formula & symmetry & method & result \\
\hline
Li2ErTmS4 & P2/m & r2SCAN & mean Bader charge on lithium atoms 0.91 e; mean Bader charge on erbium atoms 1.96 e; mean Bader charge on thulium atoms 1.97 e; mean Bader charge on sulfur atoms -1.44 e \\
Rb2SnAs2 & Ibam & r2SCAN+rVV10 & mean Bader charge on rubidium atoms 0.77 e; mean Bader charge on tin atoms 0.70 e; mean Bader charge on arsenic atoms -1.12 e \\